Simulation summary

| formula | symmetry | method | ε1 at 633 nm | imaginary permittivity ε″ at 633 nm |
|---|---|---|---|---|
| Th2CoB10 | Pbam | DFT-r2SCAN | 3.5 | 10 |
| Pd3Ag2Ga | Cmmm | DFT-r2SCAN | -7.1 | 13 |
| In3Zr | I4/mmm | DFT-r2SCAN | 19 | 31 |
| ZnScY | Pnma | DFT-r2SCAN | -0.96 | 17 |
| Ni3Cu2Ga2 | C2/m | DFT-r2SCAN | -8.3 | 15 |
| Al9Ru2Sr | P6/mmm | DFT-r2SCAN | 15 | 18 |
| Al2RhV2 | I4/mmm | DFT-r2SCAN | 6.5 | 20 |
| Pt6La2P3 | I41/amd | DFT-r2SCAN | 2.0 | 17 |
| Hf4C2SbP | P-6m2 | DFT-r2SCAN | -0.46 | 18 |
| Sn4ZnSb5 | R3m | r²SCAN+rVV10 | 8.0 | 8.7 |
| NiNdSi2 | Cmcm | DFT-r2SCAN | 2.9 | 18 |
| MnNi2Ir | P4/mmm | DFT-r2SCAN | -1.6 | 31 |
| Al3AuTi2 | R-3m | DFT-r2SCAN | 0.07 | 21 |
| NiCo5Fe2 | I4/mmm | DFT-r2SCAN | -8.7 | 23 |
| Zr4N | Cmce | DFT-r2SCAN | 1.0 | 22 |
| Sn2Pt9Hf | P4/mmm | DFT-r2SCAN | 23 | 34 |
| Cu2PtLa | R3m | DFT-r2SCAN | -6.4 | 19 |
| In4CuPt | P4/mmm | DFT-r2SCAN | -8.0 | 15 |
| Pd6MnGe | P4/mmm | DFT-r2SCAN | -0.35 | 26 |
| Ir6CaGe3Si | P-6m2 | DFT-r2SCAN | 2.3 | 20 |
| AlPt2Si | P21/m | DFT-r2SCAN | -6.4 | 10 |
| Mo3WTe2Se2S4 | P3m1 | r²SCAN+rVV10 | 17 | 8.7 |
| BaZn2Al4 | Cmmm | DFT-r2SCAN | -19 | 25 |
| InAu6Pd | P-6m2 | DFT-r2SCAN | -14 | 13 |